## 1L-PtS2 on polar 1L α-In2Se3, 2×2/√3×√3 stacking, 30° rotation, mismatch taken up by the polar layer, its sixfold-coordinated side facing PtS2 and its dipole pointing away
optB86b-vdW results
remark: not checked against measurements
calculated VBM–CBM gap: 0.61 eV

## NiO(acac)* → Ni(acac)* + O* on the Ni(111) surface, acac: acetylacetonate
harmonic transition-state theory on RPBE//rev-vdW-DF2 results
log10(k_f/s⁻¹) at 200 °C: 12.9
log10(k_f/s⁻¹) at 300 °C: 12.9
log10(k_f/s⁻¹) at 400 °C: 12.9
log10 of the backward rate constant in site⁻¹ s⁻¹ at 300 °C and unit coverages: 5.6

## the reaction CoCl* + H* → Co* + HCl* on Si-terminated CoSi2(111)
r2SCAN+rVV10//rev-vdW-DF2 results
remark: the same calculation in rev-vdW-DF2 missed its lab check
activation energy relative to the separately adsorbed reactants: 1.34 eV

## midpoint geometry between the AbA-BcB and AbA-CaC stacking orders of R-type bilayer MoS2, stacking written from the bottom layer up, anion sites capitalized, field D/ε0 applied normal to the layers, positive toward the top, no relaxation in the field
rev-vdW-DF2 results
remark: not checked against measurements
total energy referenced to the AbA BcB-stacked structure (both at 2 V/nm): 15.59 meV per unit cell

## α-cristobalite SiO2(101) with single silanols (one OH per surface Si) at 4.9 per nm², reaction O-Hf(C5H5)2Cl* + H2O → O-Hf(C5H5)2(OH)* + HCl (co-reactant's ligand exchange; following O-H* + HfCp2Cl2 → O-Hf(C5H5)2Cl* + HCl; the grafted Hf is bonded to one O of the surface), A = 1.63 nm² per surface cell
r2SCAN+rVV10 results
remark: not checked against measurements
pre-reaction adsorption energy, negative when bound: -0.71 eV
energy of the separated products relative to the separated reactants: 0.52 eV
E(adsorbed products) − E(separated reactants), before desorption: 0.32 eV
desorption energy of the gaseous product: 0.19 eV

## bare Ru(0001), reaction Hf(NEtMe)4 → Hf(NEtMe)3* + NEtMe* (Hf(NEtMe)4 = tetrakis(ethylmethylamido)hafnium) at a full inhibitor layer of butanal (bound by butanal → C4H7O* + ½ H2; 3.8 per nm²), less one molecule per cell,, 1.57 nm² cell, gas at 10 Pa
transition-state theory on rev-vdW-DF2//r2SCAN+rVV10 results
remark: not checked against measurements; with estimated vibrations
base-10 logarithm of the unimolecular rate constant from the adsorbed state in s⁻¹ at 250 °C: -4.4

## H in place of one Si atom 4.4 Å below the Si-terminated C54-TiSi2(111) surface, axes a < b < c, H sits at the side of the vacancy, whose formation is included
rev-vdW-DF2 results
remark: the clean surface is partly reconstructed
H z-coordinate relative to the top atoms of the clean slab (positive towards vacuum): -5.09 Å
Δr(H) relative to the lattice site: 1.17 Å
shortest H–Ti distance: 1.90 Å
shortest H–Si distance: 1.95 Å
atoms-in-molecules (AIM) charge of hydrogen: -0.47 e
maximum host-atom displacement: 0.30 Å

## bare Ir(111), surface Ir atom (bonded to 9 Ir, and to N of the adsorbate; 0.1 Å above the adsorbate-free surface's top heavy atom; one of 3 alike) beside adsorbed atomic N, coverage 0.98 per nm²
RPBE ΔSCF on r2SCAN+rVV10 geometries results
Ir 4f7/2 BE (vs. E_F, one-point calibration to experiment): 60.74 eV
iridium 4f7/2 core-electron binding energy shift (ΔCEBE) from the same level in the substrate: -0.06 eV

## silicon, V_Si-Sb_Si complex, charge 0, spin 1/2, about Cs symmetry, nucleus: Si with 4 Si at 2.35 to 2.36 Å, 3.83 Å from the atom with the most spin, mean of 2 alike
HSE06 results
remark: the ground state is unsure; the isotropic part lacks core polarization
smallest-magnitude principal value of the ²⁹Si hyperfine tensor: -21.0 MHz
²⁹Si hyperfine parameter A_2 (principal values ordered by magnitude): -21.9 MHz
²⁹Si principal hyperfine coupling constant of largest magnitude: -35.3 MHz

## monoclinic gallia, V_O-V_O complex, on O bonded to 3 Ga at 1.91 Å on average and O bonded to 3 Ga at 1.87 Å on average, magnetization 0 μB per cell at charge +2 and 1 μB per cell at charge +1
HISS results
remark: one charge is never the lowest (negative U); from an extrapolated curve; such values missed their lab check
reorganisation energy λ for q = +1, starting at the q = +2 equilibrium geometry: 1.32 eV
Huang–Rhys factor for lattice relaxation after the charge-state change +2 → +1, evaluated in charge state +1: 54

## bare Cu(111), reaction Si(nPr)Cl3 → Si(nPr)Cl2* + Cl* (Si(nPr)Cl3 = trichloro(propyl)silane), 0.88 nm² cell
optB88-vdW//r2SCAN+rVV10 results
remark: r2SCAN+rVV10 missed its lab check on barriers
activation energy E_a referenced to the adsorbed state: 0.97 eV
E_TS relative to the separated reactants: 0.23 eV

## gaseous bis(1-dimethylamino-2-methyl-2-propoxo)nickel (Ni(dmamp)2), Ni atom (bonded to 2 O and 2 N), isolated, in vacuum
HSE06 ΔSCF on r2SCAN+rVV10 geometries results
remark: its lab check passed, but lacked some of these elements; functionals disagree widely; less sure for a transition metal in a compound
Ni 2p3/2 chemical shift referenced to the nickel atom bonded to 4 C in the free Ni(CO)4 molecule: -1.67 eV